Task: estimate the HSE06 result for cobalt iridium aluminum oxide (CoIrAl2O8) (Immm) (remark: doubtful).
Answer: magnetic moment per atom 0.00 μ_B/atom

Task: estimate the r2SCAN+rVV10 result for the (001) face of Ti5MnPt6 intermetallic (Immm) (5.9 Å film).
Answer: magnetic moment per atom 0.66 μ_B/atom